Simulation summary

According to DD-PBE0 on r2SCAN geometries, an Mo atom inserted into amorphous ZrO2 (charge state +1, EF at midgap, averaged over the lowest-energy site of each cell) (remark: not checked against measurements; a learned potential made the glass; charge or spin leaves the guest in some cells) has a formation energy with μ_Mo set to the energy of an isolated Mo atom of -3.59 eV.
At the transition-state theory on RPBE with r2SCAN+rVV10's prefactor level, a single Sb adatom at a B step (with a triangular microfacet) of Ir(111) (remark: the same calculation in r2SCAN+rVV10 missed its lab check on barriers) shows a hopping rate per path along the step edge, at its foot, at 25 °C of 180 s⁻¹, a hopping rate per path along the step edge, at its foot, at 100 °C of 17000 s⁻¹, a hopping rate per path along the step edge, at its foot, at 250 °C of 3.3e+06 s⁻¹ and a hopping rate per path along the step edge, at its foot, at 400 °C of 5.9e+07 s⁻¹.
According to rev-vdW-DF2, CH3 on Al/Ni-terminated NiAl(110) with 3.2 preadsorbed PF3 per nm² (slab area 0.94 × 10⁻¹⁴ cm² per cell) has a Bader charge on the adsorbate (net) of -0.53 e, an adsorbate-induced work function change of -0.21 eV and a highest adsorbate normal-mode frequency (harmonic approximation) of 2914 cm⁻¹.
At the DD-PBE0 on HSE06 geometries level, Ge on the La site paired with Si on the La site in hexagonal lanthanum sesquioxide (charge +1, spin 1/2, about C1 symmetry, nucleus: La with 7 O at 2.33 to 2.76 Å, 3.44 Å from the atom with the most spin, mean of 2 alike) (remark: this charge is never the stable one; the isotropic part lacks core polarization) shows an isotropic HFCC for lanthanum-139 of 17.5 MHz and a lanthanum-139 axial hyperfine parameter b (with A∥ = a + 2b) of 2.02 MHz.
At the BEEF-vdW on rev-vdW-DF2 geometries level, an ordered monolayer of the alcohol C10H5F17O (R-OH → RO* + ½ H2, R = 1H,1H,2H,2H-perfluorodecyl) on bare Cu(111) (remark: not checked against measurements; a small difference, which magnifies errors) shows an incremental reaction energy per added molecule (2.60 → 3.04 nm⁻², negative if exothermic) of -1.5 eV and an incremental reaction energy per added molecule (3.04 → 3.64 nm⁻², negative if exothermic) of -0.7 eV.
At the binary-encounter-Bethe (BEB) theory on Hartree-Fock orbitals with an ωB97M-V threshold level, gaseous Cr(CO)4(PMe3) (name: tetracarbonyl(trimethylphosphine)chromium) (remark: not checked against measurements; its ionization threshold is unsure) shows a total electron ionization (EI) cross-section maximum of 25.5 Å² and an electron impact energy at maximum σ_ion of 87 eV.
At the LC-ωPBE-D3(BJ)/SMD//B3LYP-D4 level, the breaking of the Zr-O bond in a cluster model of ZrO2, Zr(OH)F2-OZr(OH)3, by aqueous H2O2 along a pathway that preserves the latter's O-O bond (3 additional explicit water molecules, 1 M etchant, alternative to the lowest pathway found, incoming group binds to the metal first) (remark: this method missed its lab check; the metal has fewer neighbors than in many solids, so may react far more easily than its film; the metal may hold too few waters; ωB97M-V's barriers on metals are below measured ones; forms with a further bridge, which can be much lower, were left out) shows a ΔG‡(25 °C, largest rise from reactants or any earlier minimum) of 69.3 kJ mol⁻¹.
At the PBEsol (partly with r2SCAN force constants) + T-matrix level, interstitial W in C in Fd-3m (neutral) (remark: not checked against measurements; from a small supercell, whose images affect the defect strongly) shows a lowest phonon scattering resonance frequency (sharp or broad) from phase-shift analysis of 5.0 THz.
At the HSE06 on r2SCAN+rVV10 geometries level, wurtzite GaN with Mg on 16.7% of the cation sites and Zr on 16.7% of the cation sites ((0001) film at +2% biaxial strain, one quasi-random Ga32Mg8Zr8N48 cell, lowest unconstrained path found for polarization reversal in 48 formula units) shows a calculated bandgap (at the transition state) of 2.72 eV.
According to PBEsol ΔSCF on r2SCAN+rVV10 geometries, a C atom (bonded to 3 H and N; C-N 1.45 Å; one of 7 alike) of intact adsorbed Zr(NMe2)4 on clean (-111) face of HfO2 in the monoclinic phase (surface concentration Γ = 0.76 nm⁻²) (remark: its lab check passed, but had no case like this) has a C 1s binding energy (referenced to the vacuum level of the adsorbate-free surface, calibrated to one measured line) of 290.60 eV.
At the PBEsol level, the band of the bend of OH bonded to Si (one mode per cell) at the reacting site after the step O-Si(SiCl3)Cl2* + H2O → O-Si(SiCl3)Cl(OH)* + HCl (earlier: Si2Cl6 binds at O-H and loses Cl as HCl; SiCl3 = trichlorosilyl) on OH-terminated amorphous InGaZnO4 (6.9 OH nm⁻²) (computational cell 1.2 nm² in area) (remark: not checked against measurements; one small patch, and a learned potential made the glass; another conformer than in r2SCAN+rVV10; the product may have lower forms) shows an IIR per cell (E ⊥ surface) of 31 km/mol.
At the r2SCAN+rVV10 level, a gain peak (mostly the Ge-H stretch of GeH bonded to Ge and two Si) in the infrared difference spectrum (after less before, reacting groups only, field normal to the surface, 20 cm-1 line width) of the step PH3(g) → PH2* + H* (at two bonded surface atoms (bare Ge and bare Ge)) on Si(110) covered with hydrogen except at the reacting site (computational cell 1.3 nm² in area) (remark: not checked against measurements; the product may have lower forms) shows a gain in integrated IR intensity per cell, taken as that of one line of matching height of 11 km/mol.